Calculations on the Cu-Co-Ni compound CuCo6Ni5 (space group No. 156) with PET-OMat-S (machine-learned potential) yield a formation enthalpy of 0.0 eV per atom.
Calculations on SnMgO2 (tin magnesium oxide) (space group No. 99) with rev-vdW-DF2 yield a formation enthalpy of -1.9 eV per atom.
Calculations on the Ag-In-Bi compound Ag4InBi (space group No. 187) with GGA-PBEsol yield a formation enthalpy of 0.1 eV per atom.
With DFT-LDA, we obtain for Al4P3N (space group P-43m) a formation enthalpy of -0.7 eV per atom.
Calculations on OsFe2Rh11C6 (osmium iron rhodium carbide) (space group No. 8) with GGA-PBE yield a formation enthalpy of 0.3 eV per atom.
Calculations on lutetium tantalate (space group No. 13) with SevenNet-0 (machine-learned potential) yield a formation enthalpy of -3.3 eV per atom.
With DFT-LDA, we obtain for the Pt-Au compound PtAu (space group No. 221) a formation enthalpy of 0.1 eV per atom.
Calculations on MoReS2Se2 (space group No. 156) with PBE+D3(BJ) yield a formation enthalpy of -0.5 eV per atom.